Computed values

## OsPt7BeSi3 (R3m, rhombohedral), (10-10) slab
r2SCAN results
surface energy: 2.1 J/m2

## MoPt2 (Immm, orthorhombic)
r2SCAN results
formation energy: -0.4 eV/atom